DFT results

Task: estimate the DFT (r2SCAN) result for a Ga atom (bonded to 5 O; 3.53 Å from the defect) at an O vacancy (charge 0; the missing O was bonded to 1 In and 2 Ga; nearest metals In at 1.8 Å, Ga at 1.8 Å, Ga at 3.0 Å, Ga at 3.1 Å and Ga at 3.5 Å) in amorphous oxide of In and Ga in the atomic ratio 1:5 (remark: such values missed their lab check; a learned potential made the glass).
Answer: C_Q(⁷¹Ga) 10.2 MHz and quadrupolar asymmetry parameter η_Q 0.54

Q: What does HSE06 on r²SCAN geometries give for a Ga atom (with a share of the trapped electrons; neighbours O at 1.95, 1.97 and 2.03 Å; nearest metal Zn at 2.41 Å; 1.56 Å from the defect) at an O vacancy (charge 0; the missing O was bonded to 2 Ga and 1 Zn; nearest metals Zn at 1.3 Å, Ga at 1.6 Å, Ga at 2.8 Å, Ga at 3.2 Å and Ga at 3.5 Å) in amorphous oxide of Ga and Zn in the atomic ratio 2:1 (remark: such values missed their lab check; a learned potential made the glass; includes a lasting rearrangement of the glass)?
A: The C_Q(⁷¹Ga) is -32.9 MHz and the quadrupolar asymmetry parameter η_Q is 0.18.

Task: estimate the LAK on r²SCAN geometries result for a Ga atom (neighbours O at 1.81, 1.95 and 1.96 Å; H at 1.54 Å; nearest metal Ga at 3.11 Å; 1.54 Å from the defect) at an O vacancy holding one H (charge -1; as H on metal; the missing O was bonded to 3 Ga; nearest metals Ga at 1.9 Å, Ga at 2.2 Å, Ga at 2.5 Å, Ga at 2.5 Å and Ga at 2.9 Å) in amorphous oxide of In and Ga in the atomic ratio 1:2 (remark: such values missed their lab check; a learned potential made the glass; metals trap two of the electrons, and in HSE06 such forms are almost never as stable as charge +1; includes a lasting rearrangement of the glass).
Answer: C_Q(⁷¹Ga) -39.1 MHz and quadrupolar asymmetry parameter η_Q 0.40

Task: estimate the LAK on r²SCAN geometries result for a Ga atom (bonded to 5 O; 3.08 Å from the defect) at interstitial H (charge -1; as H on metal; nearest metals Ga at 1.6 Å, Ga at 2.6 Å, Ga at 2.7 Å, Ga at 2.8 Å and Zn at 2.9 Å) in amorphous oxide of Ga and Zn in the atomic ratio 5:1 (remark: such values missed their lab check; a learned potential made the glass; usually not the lowest form at this charge; the sign means little, as η is near 1).
Answer: C_Q(⁷¹Ga) -16.1 MHz

Q: What does r²SCAN with semicore states give for a Ga atom (bonded to 5 O at 1.84 to 2.15 Å) in amorphous-phase Ga2O3 (quenched, defect-free, sample ID 6) (remark: such values missed their lab check; a learned potential made the glass)?
A: The C_Q(⁷¹Ga) is -22.8 MHz.

Q: What does LAK on r²SCAN geometries give for a Ga atom (bonded to 4 O; 3.97 Å from the defect) at interstitial H (charge -1; as a hydroxyl; nearest metals Zn at 2.2 Å, Ga at 2.5 Å, Zn at 2.5 Å, Zn at 2.7 Å and Ga at 3.0 Å) in amorphous oxide of Ga and Zn in the atomic ratio 1:1 (remark: such values missed their lab check; a learned potential made the glass; metals trap two of the electrons; the sign means little, as η is near 1)?
A: The C_Q(⁷¹Ga) is -16.6 MHz.

Task: estimate the HSE06 on r²SCAN geometries result for a Ga atom (bonded to 4 O; 2.35 Å from the defect) at interstitial H (charge -1; as a hydroxyl; nearest metals Ga at 2.3 Å, Ga at 2.6 Å, In at 2.6 Å, Ga at 2.7 Å and In at 2.7 Å) in amorphous In-Ga oxide (In:Ga = 1:1) (remark: such values missed their lab check; a learned potential made the glass; metals trap two of the electrons, and in HSE06 such forms are almost never as stable as charge +1; includes a lasting rearrangement of the glass).
Answer: C_Q(⁷¹Ga) -9.7 MHz

Task: estimate the DFT (r2SCAN) result for a Ga atom (bonded to 4 O; 2.75 Å from the defect) at interstitial H (charge -1; as a hydroxyl; nearest metals Ga at 2.2 Å, Ga at 2.7 Å, Ga at 2.7 Å, Ga at 2.8 Å and In at 3.0 Å) in amorphous indium gallium zinc oxide with an atomic ratio of In:Ga:Zn = 1:4:1 (remark: such values missed their lab check; a learned potential made the glass; metals trap two of the electrons, and in HSE06 such forms are almost never as stable as charge +1; includes a lasting rearrangement of the glass).
Answer: C_Q(⁷¹Ga) -16.9 MHz and quadrupolar asymmetry parameter η_Q 0.37

Q: What does LAK on r²SCAN geometries give for a Ga atom (neighbours O at 1.84, 1.86 and 1.93 Å; H at 1.58 Å; nearest metal In at 2.90 Å; 1.58 Å from the defect) at an O vacancy with one H 6.0 Å away (charge -1; as H on metal; the missing O was bonded to 1 In and 2 Ga; the metals nearest to the vacant site are In at 2.0 Å, Zn at 2.3 Å, Ga at 2.5 Å, Ga at 3.0 Å and In at 3.1 Å) in amorphous indium gallium zinc oxide with an atomic ratio of In:Ga:Zn = 2:3:1 (remark: such values missed their lab check; a learned potential made the glass; it may ionize in a larger cell; metals trap two of the electrons, and in HSE06 such forms are almost never as stable as charge +1; the sign means little, as η is near 1)?
A: The C_Q(⁷¹Ga) is -20.8 MHz and the quadrupolar asymmetry parameter η_Q is 0.91.

Task: estimate the HSE06 on r²SCAN geometries result for a Ga atom (bonded to 5 O; 3.87 Å from the defect) at two interstitial H from a split H2 (charge 0; as one H on metal and a hydroxyl; the metals nearest to either H are In at 1.7 Å, Ga at 2.5 Å, In at 2.7 Å, In at 2.8 Å and In at 3.0 Å) in amorphous In-Ga oxide (In:Ga = 2:1) (remark: such values missed their lab check; a learned potential made the glass).
Answer: C_Q(⁷¹Ga) 8.0 MHz